DFT results

Compound, Symmetry, Case, Method, Remark, Result
CaMgSi2P4, I-4, -, DFT (PBEsol), doubtful: the cell and its end members may not have kept one structure, excess enthalpy over a mechanical mixture of I-42d MgSiP2 and I-42d CaSiP2 41.24 meV/atom
trigermanium tetranitride, I-43d, -, MGGAC, -, calculated minimum direct energy gap 2.929 eV
A15 V3Ge, Pm-3n, -1% uniaxial strain along [001], DFT (PBEsol), -, mass density 7.201 g/cm3; mean nearest-neighbour distance 2.397 Å; shortest V–X distance (X in the first shell) 2.318 Å; maximum distance from V to its first-shell neighbors 2.896 Å; mean transverse strain ε_trans 0.415 %
GaAl3P2Sb2, Cm, -, DFT (LDA), -, calculated VBM–CBM gap 0.51 eV
LiNa2CuO2, I4/mmm, -, SevenNet-l3i5 (machine-learned potential), -, bulk elastic modulus 45 GPa
ordered Sn1.5Si1.5Pb, Amm2, -, hybrid DFT (HSE06), -, calculated VBM–CBM gap 0.00 eV
Ti4S5O, C2, -, PBEsol+DMFT, -, maximum PM-phase persistent d-shell moment 0.210 Bohr magnetons; largest unscreened (instantaneous) d-shell local moment 1.496 Bohr magnetons; m*/m_band 1.318
Ti3Mn, Immm, at 6 GPa, DFT (LDA), -, D(E) averaged from about 0.2 eV below to about 0.2 eV above EF 0.992 states/eV per atom; average vF 2.897 10⁵ m/s
MgZnHg2SeTe3, Pmm2, -, hybrid DFT (HSE06), -, calculated minimum direct energy gap 0.948 eV
BaMg2Se3, Immm, -, hybrid DFT (HSE06), -, calculated VBM–CBM gap 2.46 eV
AgCd2AlSe4, I-42m, -, DFT (r2SCAN), without LO-TO splitting, highest optical phonon frequency at Γ 347 1/cm
ordered Ge0.375Si0.625, R3m, -1.6% [0001] uniaxial strain, hybrid DFT (HSE06), -, a 3.917 Å; lattice parameter c 37.67 Å; mass density 3.566 g/cm3; mean nearest-neighbour distance 2.367 Å; shortest Si–X distance (X in the first shell) 2.332 Å; maximum distance from Si to its first-shell neighbors 2.393 Å
TiPt2Ni, P4/mmm, -, SCAN, -, D(E) averaged from about 0.2 eV below to about 0.2 eV above EF 0.242 states/eV per atom; average vF 3.266 10⁵ m/s
C5Si3, Amm2, -, WC, doubtful: it includes the strain energy of another functional's geometry, formation enthalpy 0.77 eV per atom
Rb2GeF4Br2, I4/mmm, +1.5% biaxial strain in the (100) plane, hybrid DFT (HSE06), -, calculated minimum direct energy gap 5.429 eV
MnSnTaS6, P3m1, -, rVV10, without LO-TO splitting, highest optical phonon frequency at Γ 363 1/cm
WRh2Al, P4/mmm, -, DFT (PBEsol), -, intrinsic resistivity at 300 K 7.6 μΩ-cm
Ga6P2As3Sb, P-4m2, "+3% (001) biaxial strain, out-of-plane dimension fixed", hybrid DFT (HSE06), -, mean nearest-neighbour distance 2.494 Å; shortest Sb–X distance (X in the first shell) 2.634 Å; maximum distance from Sb to its first-shell neighbors 2.634 Å
CuAu2Zn, P4mm, -, DFT (r2SCAN), -, mass density 14.36 g/cm3; mean nearest-neighbour distance 2.620 Å; a 3.161 Å; lattice parameter c 6.051 Å; average of the 12 shortest interatomic distances from the Cu site 2.762 Å
Mg3Zn3S2Se4, Cm, -, hybrid DFT (HSE06), -, formation enthalpy -1.17 eV per atom
HfZrSbP, R3m, -, PET-OMat-S (machine-learned potential), -, formation enthalpy -1.01 eV per atom
La4Cr4SeS, C2/m, -, r²SCAN+rVV10, not the ground state; doubtful, D(E) averaged from about 0.2 eV below to about 0.2 eV above EF 0.713 states/eV per atom
Ta3Mn, Cmmm, -, DFT (r2SCAN), -, volume 16.2 A^3/atom
CdSn3Se4, P4/mmm, under +4.5% shear between [100] and [001], HSE03, -, D(E) averaged from about 0.2 eV below to about 0.2 eV above EF 0.060 states/eV per atom; strain energy Es 3.023 meV/atom; shear stress component 0.809 GPa
VRuIrGa, F-43m, -, v2-sregTM, -, magnetic moment per atom 0.25 Bohr magnetons per atom
YMg2SbO6, R3, on the lattice of YCd2SbO6, DFT (r2SCAN), -, mean nearest-neighbour distance 2.094 Å; average of the 3 shortest interatomic distances from the Mg site 2.173 Å
Sr2ScTaO6, P4/mmm, -, SOGGA, -, formation enthalpy -3.20 eV per atom
YGaO3, R-3c, -, DFT (r2SCAN), -, effective mass of electrons 0.53 m_e
VPtNi, P-6m2, -, DFT (r2SCAN), -, D(E) averaged from about 0.2 eV below to about 0.2 eV above EF 0.644 states/eV per atom; average vF 4.668 10⁵ m/s
Sc2AlTl, Fm-3m, -, DFT (PBEsol), -, D(E) averaged from about 0.2 eV below to about 0.2 eV above EF 0.628 states/eV per atom; average vF 2.956 10⁵ m/s
LaNiCu2, R-3m, -, SevenNet-0 (machine-learned potential), without LO-TO splitting, highest optical phonon frequency at Γ 222 1/cm
ZnAl4As4S, R3m, +1.6% (0001) biaxial strain, DFT (PBEsol), -, lowest Γ-point phonon frequency excluding acoustic modes (imaginary reported as negative) 50.21 1/cm